| Formula | Symmetry | Functional | Result |
|---|---|---|---|
| triclinic W₂AmFrO₈ | P1̄, No. 2 | r2SCAN+U | mean Bader charge (Fr) 0.91 e; mean Bader charge (Am) 2.24 e; mean Bader charge (W) 3.13 e; mean Bader charge (O) -1.17 e |
| SrMoF6 | C2/m | r2SCAN+U | net magnetic moment 0.0 μB/atom |
| triclinic C₁₂H₈F₃N₃O | P1̄, No. 2 | r2SCAN+rVV10 shifted to the HSE06 gap | refractive index at 589 nm (at 22° from b) 1.51; refractive index at 589 nm (at 17° from a) 1.91; refractive index at 589 nm (at 33° from c) 2.09 |
| monoclinic Sn₂PuRbF₈ | P2/m, No. 10 | HSE | computed band gap 3.6 eV |